Within PBE0-D3(BJ) on r2SCAN+rVV10 geometries, one triplet O2 molecule in amorphous MgSiO3 (at one cell's lowest site, centred 2.73 Å from the nearest atom of the undisturbed glass, closest contact O to Mg 2.68 Å) (remark: not checked against measurements; a learned potential made the glass; the search can miss sites where the gas takes an electron or reacts) is found to have a solution energy (from the free gas, negative if bound) of -0.15 eV.